First-principles data

L12 PtNi3, Hf replacing Ni (Hf_Ni), on 1 of 24 sublattice sites / PBEsol / a-axis length 3.627 Å / average bond length at the dopant site (12 nearest neighbors) 2.625 Å / relative variation of the volume per atom 2.226 %
Mn5Al8 in R3m, #160, Ni replacing Al (Ni_Al) (next to 8 Al and 4 Mn), on 1 of 16 sublattice sites / PBEsol (remark: doubtful) / a-axis length 12.39 Å / cell length c 7.623 Å / average bond length at the dopant site (12 nearest neighbors) 2.575 Å / relative variation of the volume per atom -1.280 %